First-principles data

monoclinic zirconia, Rh_Zr, charge +2, spin 3/2, about C1 symmetry, nucleus: Zr with 7 O at 2.03 to 2.29 Å, 3.8 Å from the atom with the most spin / r2SCAN on HSE06 geometries (remark: hardly checked against measurements for such a metal; a lower, rearranged state exists; the isotropic part lacks core polarization; in a test radical the isotropic part was over 25% off the all-electron value) / ⁹¹Zr dipolar hyperfine term T (A∥ = a_iso + 2T): 0.35 MHz
α-Al2O3 in R-3c, Zr on Al's site next to interstitial H, charge -1, spin 1/2, about C1 symmetry, nucleus: Zr with 1 H at 1.77 Å and 6 O at 2.07 to 2.22 Å, part of the defect and with the most spin / r2SCAN on HSE06 geometries (remark: hardly checked against measurements for such a metal; the orbital term is left out, and may be large; the isotropic part lacks core polarization; in a test radical the isotropic part was over 25% off the all-electron value) / ⁹¹Zr dipolar hyperfine term T (A∥ = a_iso + 2T): 23.1 MHz
HZO (HfZrO4) in Pc, #7, La_Zr–Ta_Hf pair, polar orthorhombic phase, Hf and Zr in alternate (001) planes, charge -1, spin 1/2, about C1 symmetry, nucleus: Zr with 7 O at 2.04 to 2.26 Å, 3.45 Å from the atom with the most spin / HSE06 (remark: hardly checked against measurements for such a metal; the isotropic part lacks core polarization) / ⁹¹Zr dipolar hyperfine term T (A∥ = a_iso + 2T): -0.40 MHz
monoclinic HfO2 in P21/c, Zr on Hf's site next to Zr on Hf's site, charge -1, spin 1/2, about C1 symmetry, nucleus: Zr with 7 O at 2.10 to 2.27 Å, part of the defect, 3.29 Å from the atom with the most spin / HSE06 (remark: hardly checked against measurements for such a metal; the orbital term is left out, and may be large; the isotropic part lacks core polarization) / ⁹¹Zr dipolar hyperfine term T (A∥ = a_iso + 2T): -9.57 MHz